DFT results

According to HSEsol, Mg2BeSeTe2 (space group Imm2, No. 44) (ε_biax = -1.2% in the (010) plane) has an absorption edge at α = 10 μm⁻¹ of 4.255 eV, an optical reflectance for 589 nm light of 18.10 %, a refractive index at a wavelength of 589 nm of 2.481, an imaginary refractive index (589 nm) of 0.000, a refractive index at a wavelength of 193 nm of 2.174 and an imaginary refractive index (193 nm) of 2.468.

At the RS-DDH level, TiIn2F6 (space group C2/m, No. 12) shows an absorption edge at α = 10 μm⁻¹ of 3.051 eV, an optical reflectance for 589 nm light of 12.14 %, a refractive index at a wavelength of 589 nm of 2.069, an imaginary refractive index (589 nm) of 0.000, a refractive index at a wavelength of 193 nm of 1.791 and an imaginary refractive index (193 nm) of 0.795.

According to MGGAC, CsCaSbCl6 (space group P312) has an absorption edge at α = 10 μm⁻¹ of 4.191 eV, an optical reflectance for 589 nm light of 7.700 %, a refractive index at a wavelength of 589 nm of 1.768, an imaginary refractive index (589 nm) of 0.000, a refractive index at a wavelength of 193 nm of 2.075 and an imaginary refractive index (193 nm) of 0.655.

According to TASK, AgCs2SbF6 (space group Fm-3m, No. 225) has an absorption edge at α = 10 μm⁻¹ of 4.383 eV, an optical reflectance for 589 nm light of 5.536 %, a refractive index at a wavelength of 589 nm of 1.615, an imaginary refractive index (589 nm) of 0.000, a refractive index at a wavelength of 193 nm of 1.102 and an imaginary refractive index (193 nm) of 0.417.

According to r2SCAN0, GeH4 (space group I-43m, No. 217) has an absorption edge at α = 10 μm⁻¹ of 8.575 eV, an optical reflectance for 589 nm light of 4.699 %, a refractive index at a wavelength of 589 nm of 1.554, an imaginary refractive index (589 nm) of 0.000, a refractive index at a wavelength of 193 nm of 1.789 and an imaginary refractive index (193 nm) of 0.000.

According to r2SCAN, NbTlF8 (space group Amm2, No. 38) has an absorption edge at α = 10 μm⁻¹ of 4.580 eV, an optical reflectance for 589 nm light of 7.798 %, a refractive index at a wavelength of 589 nm of 1.775, an imaginary refractive index (589 nm) of 0.000 and a refractive index at a wavelength of 193 nm of 1.948.

According to PBEsol, Yb4As2O (space group I4/mmm) has an absorption edge at α = 10 μm⁻¹ of 1.865 eV, an optical reflectance for 589 nm light of 34.63 %, a refractive index at a wavelength of 589 nm of 3.648, an imaginary refractive index (589 nm) of 0.847, a refractive index at a wavelength of 193 nm of 1.485 and an imaginary refractive index (193 nm) of 1.847.

According to EV93, AlHg2CuTe4 (space group Pmn21, No. 31) has an absorption edge at α = 10 μm⁻¹ of 1.771 eV, an optical reflectance for 589 nm light of 39.23 %, a refractive index at a wavelength of 589 nm of 3.881, an imaginary refractive index (589 nm) of 1.312, a refractive index at a wavelength of 193 nm of 1.492 and an imaginary refractive index (193 nm) of 2.068.

At the PBEsol level, MoPb3O6 (space group C2/m, No. 12) (ε_biax = -3% in the (001) plane) shows an absorption edge at α = 10 μm⁻¹ of 2.003 eV, an optical reflectance for 589 nm light of 35.58 %, a refractive index at a wavelength of 589 nm of 3.847, an imaginary refractive index (589 nm) of 0.628, a refractive index at a wavelength of 193 nm of 2.056 and an imaginary refractive index (193 nm) of 1.406.

At the SCAN level, AgBGeO4 (space group I-4, No. 82) shows an absorption edge at α = 10 μm⁻¹ of 5.011 eV, an optical reflectance for 589 nm light of 8.955 %, a refractive index at a wavelength of 589 nm of 1.854, an imaginary refractive index (589 nm) of 0.000, a refractive index at a wavelength of 193 nm of 1.945 and an imaginary refractive index (193 nm) of 0.380.

According to GW (G0W0@r2SCAN), ZnTlI3 (space group C2/m, No. 12) has an absorption edge at α = 10 μm⁻¹ of 4.717 eV, an optical reflectance for 589 nm light of 13.70 %, a refractive index at a wavelength of 589 nm of 2.175, an imaginary refractive index (589 nm) of 0.000, a refractive index at a wavelength of 193 nm of 2.448 and an imaginary refractive index (193 nm) of 1.969.

According to DD-r2SCANH, LiBSe2 (space group I-42d) (-1.5% uniaxial strain along [001]) has an absorption edge at α = 10 μm⁻¹ of 5.033 eV, an optical reflectance for 589 nm light of 17.54 %, a refractive index at a wavelength of 589 nm of 2.441, an imaginary refractive index (589 nm) of 0.000, a refractive index at a wavelength of 193 nm of 3.136 and an imaginary refractive index (193 nm) of 1.634.

According to LDA, PdK2F3Cl (space group Amm2, No. 38) has an absorption edge at α = 10 μm⁻¹ of 4.230 eV, an optical reflectance for 589 nm light of 9.336 %, a refractive index at a wavelength of 589 nm of 1.878, an imaginary refractive index (589 nm) of 0.047, a refractive index at a wavelength of 193 nm of 1.440 and an imaginary refractive index (193 nm) of 0.889.

According to HSE06, InB3N2P2 (space group Pmm2, No. 25) (ε_biax = +3% in the (010) plane) has an absorption edge at α = 10 μm⁻¹ of 1.239 eV, an optical reflectance for 589 nm light of 32.92 %, a refractive index at a wavelength of 589 nm of 3.095, an imaginary refractive index (589 nm) of 1.298, a refractive index at a wavelength of 193 nm of 2.277 and an imaginary refractive index (193 nm) of 0.671.

At the HSE06 level, Ca2MgSi2O7 (space group P-421m) shows an absorption edge at α = 10 μm⁻¹ of 7.544 eV, an optical reflectance for 589 nm light of 5.683 %, a refractive index at a wavelength of 589 nm of 1.626, an imaginary refractive index (589 nm) of 0.000, a refractive index at a wavelength of 193 nm of 1.833 and an imaginary refractive index (193 nm) of 0.000. In experiments on it, the refractive index is 1.633 (akermanite, single crystal, at 589 nm, single listed index).

At the TASK level, BiTeF (space group P3m1, No. 156) shows an absorption edge at α = 10 μm⁻¹ of 2.786 eV, an optical reflectance for 589 nm light of 29.56 %, a refractive index at a wavelength of 589 nm of 3.381, an imaginary refractive index (589 nm) of 0.088, a refractive index at a wavelength of 193 nm of 1.179 and an imaginary refractive index (193 nm) of 2.531.

According to HSE06+D3, SiNH6F (space group R3m, No. 160) (at 1 GPa) has an absorption edge at α = 10 μm⁻¹ of 8.079 eV, an optical reflectance for 589 nm light of 4.122 %, a refractive index at a wavelength of 589 nm of 1.510, an imaginary refractive index (589 nm) of 0.000, a refractive index at a wavelength of 193 nm of 1.689 and an imaginary refractive index (193 nm) of 0.000.

According to HSE06, Li9NSe3 (space group Pm-3m, No. 221) (at the lattice parameters of Li9NS3) has an absorption edge at α = 10 μm⁻¹ of 5.150 eV, an optical reflectance for 589 nm light of 13.95 %, a refractive index at a wavelength of 589 nm of 2.192, an imaginary refractive index (589 nm) of 0.000, a refractive index at a wavelength of 193 nm of 3.209 and an imaginary refractive index (193 nm) of 1.500.

According to PBEsol, spinel ZnGa2O4 (space group Fd-3m) has an absorption edge at α = 10 μm⁻¹ of 3.869 eV, an optical reflectance for 589 nm light of 13.22 %, a refractive index at a wavelength of 589 nm of 2.143, an imaginary refractive index (589 nm) of 0.000, a refractive index at a wavelength of 193 nm of 2.378 and an imaginary refractive index (193 nm) of 0.487. When it is measured, the refractive index is 1.948 (spinel, single crystal, at 600 nm, ellipsometry).

According to HSE06, hexagonal NiSrO3 (space group P63/mmc, No. 194) has an absorption edge at α = 10 μm⁻¹ of 3.491 eV, a refractive index at a wavelength of 589 nm of 2.510 and an imaginary refractive index (193 nm) of 1.275.

At the r2SCAN level, 2H-CuYO2 (space group P63/mmc, No. 194) (ε_biax = -4.5% in the (0001) plane) shows an absorption edge at α = 10 μm⁻¹ of 3.149 eV, an optical reflectance for 589 nm light of 16.16 %, a refractive index at a wavelength of 589 nm of 2.345, an imaginary refractive index (589 nm) of 0.000 and a refractive index at a wavelength of 193 nm of 2.175.

At the revPBE0 level, Y2SiCrO8 (space group I-4, No. 82) (at 6 GPa) shows an absorption edge at α = 10 μm⁻¹ of 2.974 eV, an optical reflectance for 589 nm light of 15.65 %, a refractive index at a wavelength of 589 nm of 2.309, an imaginary refractive index (589 nm) of 0.000, a refractive index at a wavelength of 193 nm of 1.729 and an imaginary refractive index (193 nm) of 0.644.

According to r2SCAN, Au3Rb2CsSb2 (space group R-3m, No. 166) (at the lattice parameters of CsK2Au3Sb2) has an absorption edge at α = 10 μm⁻¹ of 1.902 eV, an optical reflectance for 589 nm light of 40.84 %, a refractive index at a wavelength of 589 nm of 4.256, an imaginary refractive index (589 nm) of 1.073, a refractive index at a wavelength of 193 nm of 1.298 and an imaginary refractive index (193 nm) of 1.286.

According to mBJ, IrCo3Ti4As4 (space group P-43m, No. 215) has an absorption edge at α = 10 μm⁻¹ of 1.963 eV, an optical reflectance for 589 nm light of 55.73 %, a refractive index at a wavelength of 589 nm of 6.676, an imaginary refractive index (589 nm) of 1.183, a refractive index at a wavelength of 193 nm of 1.714 and an imaginary refractive index (193 nm) of 2.328.

According to PBEsol, KNbO3 (space group Pm-3m) (+3% uniaxial strain along [001], other dimensions held) has an absorption edge at α = 10 μm⁻¹ of 2.313 eV, an optical reflectance for 589 nm light of 26.03 %, a refractive index at a wavelength of 589 nm of 3.080, an imaginary refractive index (589 nm) of 0.090 and a refractive index at a wavelength of 193 nm of 1.720. In experiments on unstrained KNbO3 (Amm2), the refractive index is 2.33 (at 633 nm).

According to PBEsol, Bi2VAsO8 (space group I-4) has an absorption edge at α = 10 μm⁻¹ of 2.545 eV, an optical reflectance for 589 nm light of 24.25 %, a refractive index at a wavelength of 589 nm of 2.941, an imaginary refractive index (589 nm) of 0.001, a refractive index at a wavelength of 193 nm of 2.357 and an imaginary refractive index (193 nm) of 1.838.

At the r2SCAN+rVV10 level, cubic CdKF3 (space group Pm-3m, No. 221) shows an absorption edge at α = 10 μm⁻¹ of 5.969 eV, an optical reflectance for 589 nm light of 3.717 %, a refractive index at a wavelength of 589 nm of 1.478, an imaginary refractive index (589 nm) of 0.000, a refractive index at a wavelength of 193 nm of 1.740 and an imaginary refractive index (193 nm) of 0.277. Measurements on CdKF3 (Pnma) find a refractive index of 1.46 (at 589 nm).

At the HSE06 level, Pb4CaSe5 (space group I4/m, No. 87) shows an absorption edge at α = 10 μm⁻¹ of 2.136 eV, an optical reflectance for 589 nm light of 39.75 %, a refractive index at a wavelength of 589 nm of 4.374, an imaginary refractive index (589 nm) of 0.396, a refractive index at a wavelength of 193 nm of 1.341 and an imaginary refractive index (193 nm) of 1.786.

At the r2SCAN+D3(BJ) level, TlNa2Cl5 (space group I4mm, No. 107) shows an absorption edge at α = 10 μm⁻¹ of 3.472 eV, an optical reflectance for 589 nm light of 5.338 %, a refractive index at a wavelength of 589 nm of 1.601, an imaginary refractive index (589 nm) of 0.000, a refractive index at a wavelength of 193 nm of 1.481 and an imaginary refractive index (193 nm) of 0.030.

According to AK13, K2MgSiTeSe3 (space group Cm, No. 8) (at the lattice parameters of MgTl2SiTeSe3) has an absorption edge at α = 10 μm⁻¹ of 4.040 eV, an optical reflectance for 589 nm light of 13.85 %, a refractive index at a wavelength of 589 nm of 2.186, an imaginary refractive index (589 nm) of 0.000, a refractive index at a wavelength of 193 nm of 2.251 and an imaginary refractive index (193 nm) of 1.481.

According to r2SCAN, HgMg2O3 (space group P2/m, No. 10) has an absorption edge at α = 10 μm⁻¹ of 2.553 eV, an optical reflectance for 589 nm light of 18.31 %, a refractive index at a wavelength of 589 nm of 2.457, an imaginary refractive index (589 nm) of 0.283, a refractive index at a wavelength of 193 nm of 1.593 and an imaginary refractive index (193 nm) of 0.852.

According to mBJ, Ta2Mg2O7 (space group C2/m, No. 12) (-1% strain applied along the [100] axis) has an absorption edge at α = 10 μm⁻¹ of 5.835 eV, an optical reflectance for 589 nm light of 7.838 %, a refractive index at a wavelength of 589 nm of 1.778, an imaginary refractive index (589 nm) of 0.000, a refractive index at a wavelength of 193 nm of 2.196 and an imaginary refractive index (193 nm) of 0.535.